Crystal & Symmetry & Method & Result \\
\hline
LaSi$_8$Sr$_3$ & P$\bar{4}$m2, No. 115 & r2SCAN & maximum ρλ over the transport axes 57.6 ×10⁻¹⁶ Ω m² \\
Ba(BF4)2 & R-3m & r2SCAN & r²SCAN energy gap without spin-orbit interaction 9.59 eV \\